Crystal	Symmetry	Case	Method	Remark	Result
Ge (germanium)	Fd-3m, #227	Li on an interstitial site at the Shockley partial with a 30° angle between Burgers vector and dislocation line, Burgers vector 1/6⟨112⟩, line along ⟨110⟩, glide plane (111), core structure: glide set, with its core atoms paired along the line, one defect per 16.1 Å of line	DFT-r2SCAN	-	Li nearest-neighbour distance at the dislocation core (q = +1) 2.79 Å; net atomic charge of Li at the dislocation core from Löwdin population analysis, charge state +1 0.77 e; distance of the lowest-energy site from the dislocation core centre, charge state +1 1.3 Å; percentage excess in Voronoi volume, in the pristine core, at its preferred site in charge state +1 2.0 %
Li atom inserted into amorphous SiO<sub>2</sub>	-	in the +1 charge state, mean over the most stable site of each cell	DFT-r2SCAN	this method missed its lab check; a learned potential made the glass	nearest-neighbour distance from Li 1.94 Å
Li atom inserted into amorphous CaMgSi<sub>2</sub>O<sub>6</sub>	-	in the +1 charge state, mean over the most stable site of each cell	DFT-r2SCAN	this method missed its lab check; a learned potential made the glass	nearest-neighbour distance from Li 1.95 Å
Li_i in a-SiCN:H ([H] = 39 at.%)	-	in the +1 charge state, mean over the most stable site of each cell	DFT-r2SCAN	this method missed its lab check; the glass is a bond-switching model	nearest-neighbour distance from Li 2.00 Å
InP	F-43m	interstitial Li at the In core of the Lomer edge dislocation, Burgers vector 1/2⟨110⟩, line along ⟨110⟩, glide plane (001), core structure: 5/7 ring, one defect per 16.7 Å of line	DFT-r2SCAN	the crystal between the cell's cores is strongly sheared	shortest interatomic distance from Li in the bulk crystal (charge state +1) 2.54 Å; Löwdin charge of Li in the bulk, charge state +1 0.75 e
Li_i in a-SiCN:H ([H] = 21 at.%)	-	in the +1 charge state, mean over the most stable site of each cell	DFT-r2SCAN	this method missed its lab check; the glass is a bond-switching model; the guest binds to a flaw of the glass in some cells	nearest-neighbour distance from Li 1.94 Å
interstitial metal impurity, Li, in hydrogenated amorphous Si with 10 at.% H	-	in the +1 charge state, mean over the most stable site of each cell	DFT-r2SCAN	this method missed its lab check; a learned potential made the glass	nearest-neighbour distance from Li 1.96 Å
borosilicate glass with four B for every 15 Si, containing one interstitial Li atom	-	in the 0 charge state, mean over the most stable site of each cell	DFT-r2SCAN	this method missed its lab check; the glass is a bond-switching model; charge or spin leaves the guest in some cells	nearest-neighbour distance from Li 1.90 Å
GaN (gallium(III) nitride)	P6<sub>3</sub>mc, #186	Li interstitial at a threading edge dislocation, Burgers vector 1/3⟨11-20⟩, line along [0001], glide plane (1-100), core structure: 5/7 ring, one defect per 10.4 Å of line	DFT-r2SCAN	-	shortest interatomic distance from Li in the bulk crystal (charge state +1) 1.95 Å; Löwdin charge of Li in the bulk, charge state +1 0.83 e